Calculations on a neutral vacancy on the sulfur sublattice (V_S) (next to 4 Cd and 2 Mg) in Mg₂Cd₂S₃Se (Cmmm) (32-atom cell, μ_i = μ_i(pure element)) with PET-OMAD-S+D3(BJ) (machine-learned potential) yield a formation energy E_f of 2.91 eV.

With GGA-PBEsol, we obtain for a LaRu₂P₂(1 0 1) slab (I4/mmm) (thickness t = 11.3 Å) a work function of 4.70 eV.

With r²SCAN-L, we obtain for NbMo₃Se₆Te₂ (P3m1) an electronic density of states near the Fermi level (within about 0.4 eV) of 0.265 states/eV per atom.

With GGA-PBEsol, we obtain for a neutral Si-on-Pt antisite in EuPt2Si2 (Fmmm) (30-atom cell) an average outward displacement of the defect's nearest neighbors of 0.040 Å and a maximum host-atom displacement Δr_max of 0.044 Å.

Calculations on an IrNi₅(0 1 0) slab (Amm2) (thickness t = 5.1 Å) with LDA (remark: doubtful: it includes the strain energy of another functional's geometry) yield a γ_surf of 3.43 J/m^2.

Calculations on a 2D form of SnTiNb₂S₈ (C2) (1-layer-thick film) with BEEF-vdW yield an electronic density of states near the Fermi level (within about 0.2 eV) of 0.387 states/eV per atom.

Calculations on MgCdSe2 (P-4m2) with WC yield an electron band mass of 0.13 m0.

Calculations on phosphorus at the oxygen position (P_O) in Ba₂TiSnO₆ (Fm-3m) (on 1 of 24 sublattice sites) with r²SCAN+D3(BJ) yield a net spin magnetisation per cell of 1 Bohr magnetons and a largest atomic spin magnetic moment of 0.427 Bohr magnetons.